First-principles data

Task: estimate the r2SCAN+U result for monoclinic Ba2 O5 Pt2 (P2_1/m).
Answer: density 8.22 g/cm³ and energy above competing phases 150 meV/atom

Q: What does PBEsol give for orthorhombic Ag1 O7 Pb1 Ru2 (Imma)?
A: The density is 8.04 g/cm³ and the states at Fermi level is 0.64 per eV per atom.

Task: estimate the r2SCAN+rVV10 result for triclinic Ba5 Hf2 S11 (P1).
Answer: density 4.62 g/cm³ and cohesive energy 5.24 eV/atom

Q: What does r2SCAN+U+rVV10 give for trigonal Po2 Th1 (P-3m1)?
A: The density is 8.55 g/cm³ and the energy above competing phases is 53 meV/atom.

Task: estimate the r²SCAN result for rhombohedral Hf3 Li2 Mg2 N6 (R-3m).
Answer: density 8.14 g/cm³, energy above competing phases 11 meV/atom and cohesive energy 5.73 eV/atom

Task: estimate the r²SCAN result for rock salt WC (no spin).
Answer: density 15.64 g/cm³, cohesive energy 7.48 eV/atom and states at Fermi level 0.498 per eV per atom
When WC (P-6m2) is measured, the density is 15.6 g/cm³ (298 K). When WC (hexagonal, P-6m2) is measured, the cohesive energy is 8.31 eV per atom (atomization energy from thermochemical data at 298 K).

Task: estimate the r2SCAN+rVV10 result for hexagonal Ag1 P2 Rb5 (P6_3/mmc).
Answer: density 3.45 g/cm³, energy above competing phases -2 meV/atom and cohesive energy 2.16 eV/atom

Q: What does r²SCAN give for Li3Ca3Pr3Mg17Zn3 (R3m)?
A: The density is 2.77 g/cm³, the energy above competing phases is 38 meV/atom and the states at Fermi level is 0.55 per eV per atom.